At the DFT-r2SCAN level, the (100) surface of Zr2Sn (space group Pnma) (5.9 Å film) shows a D(E) averaged from about 0.2 eV below to about 0.2 eV above E_F of 1.061 states/eV per atom.
According to DFT-r2SCAN, orthorhombic Ba2Ag4SnGe3 (space group Amm2, #38) has an average distance between Ge and its 5 nearest neighbours of 2.684 angstrom.
According to DFT-HSE06, Pb_Li (next to 6 Cl) in cubic Li4Cl3Br (space group Pm-3m, #221) (substitution level 1/32) has a calculated maximum bandgap in the neighbourhood of the Fermi energy of 4.887 eV, a cell spin magnetic moment of 1 μ_B and a maximum site-projected spin moment of 0.321 μ_B.
According to B3PW91, monoclinic Na2AcSbTe4 (space group P2/m, #10) has a calculated maximum bandgap in the neighbourhood of the Fermi energy of 1.704 eV and a calculated gap between the highest occupied and lowest unoccupied levels of 1.704 eV.
At the DFT-r2SCAN level, rhombohedral HfTiC2 (space group R3m, #160) shows a D(E) averaged from about 0.4 eV below to about 0.4 eV above E_F of 0.139 states/eV per atom.
According to HSEsol, orthorhombic W4Mn5Cr3Ge2Si2 (space group Fmm2, #42) has a D(E) averaged from about 0.4 eV below to about 0.4 eV above E_F of 0.497 states/eV per atom.
According to DFT-r2SCAN, Au_Cd (next to 4 S) in tetragonal Mg2Cd3S4Te (space group I-4m2, #119) (substitution level 1/15) has a cell spin magnetic moment of 1 μ_B and a maximum site-projected spin moment of 0.170 μ_B.
At the DFT-PBEsol level, a (101) film of NbIr (about 9 Å thick, with Ta for the outermost Nb) shows a D(E) averaged from about 0.2 eV below to about 0.2 eV above E_F of 0.860 states/eV per atom.
According to DFT-r2SCAN, tetragonal BaMg3La2 (110) (space group P4/mmm, #123) (11.3 Å thick film) has a mean nearest-neighbor separation of 3.399 angstrom, a geometric slab thickness excluding atomic radii of 9.510 angstrom and a minimum atomic pair distance r_min of 3.280 angstrom.
According to DFT-PBEsol, Ag_Ca in rhombohedral CaTiSb2 (space group R3m, #160) (substitution level 1/7) has a D(E) averaged from about 0.4 eV below to about 0.4 eV above E_F of 0.505 states/eV per atom.
According to PBEsol+DMFT, trigonal BaMnWO6 (11-20) (space group P312, #149) (5.1 Å thick film) has a largest long-lived d-shell local moment in the paramagnetic state of 2.881 μ_B and a maximum equal-time d-shell moment of 3.103 μ_B.
According to PBEsol+DMFT, Zr_V in tetragonal VSiSb (space group P4/nmm, #129) (substitution level 1/8) has a largest long-lived d-shell local moment in the paramagnetic state of 0.168 μ_B and a maximum equal-time d-shell moment of 1.876 μ_B.
At the DFT-PBEsol level, tetragonal CaAg2Ga2 (space group P4/nmm, #129) (remark: without LO-TO splitting) shows a highest Γ-point phonon frequency of 213 cm⁻¹.
At the DFT-r2SCAN level, orthorhombic MnFe3Co (110) (space group Imm2, #44) (4.0 Å thick film) shows a D(E) averaged from about 0.2 eV below to about 0.2 eV above E_F of 0.869 states/eV per atom, an electron spin polarization in an energy window around E_F of -66.90 % and a maximum site-projected spin moment of 3.554 μ_B.
At the PET-OMAD-S (machine-learned potential) level, triclinic Mg4Sn3GeN8 (space group P1, #1) shows a V/N of 13.4 Å3/atom.
At the DFT-HSE06 level, BaTiV2O8 (space group P-3m1) shows an a of 5.493 angstrom, a c-axis length of 7.138 angstrom, a density of 3.696 g/cm³, a mean nearest-neighbor separation of 1.798 angstrom and a minimum atomic pair distance r_min of 1.627 angstrom.